compound & space group & method & energy of mixing from CaAl4O7 and CdAl4O7 in the C2/c structure [meV/atom] \\
\hline
CaCdAl$_{8}$O$_{14}$ & C2, no. 5 & LDA & 1.570 \\